DFT results

[r2SCAN ΔSCF on r2SCAN+rVV10 geometries] hydroxylated monoclinic HfO2(-111), with 2.3 terminal OH and 2.3 bridging OH per nm², surface Hf atom (bonded to 6 O, and to O of the adsorbate; 1.8 Å below the adsorbate-free surface's top heavy atom; one of 2 alike) beside reacted EtCOOH (split into C3H5O2 (on Hf) and H (on O)), coverage 0.76 per nm² (remark: its lab check passed, but had no case like this; other products may be lower; less sure for a transition metal in a compound): E_B(Hf 4f7/2) − E_B(substrate Hf 4f7/2) = 0.12 eV, Hf 4f7/2 XPS shift due to initial-state effects, measured from the substrate's own peak = 0.05 eV, ΔBE_final(Hf 4f7/2) vs. substrate peak = 0.07 eV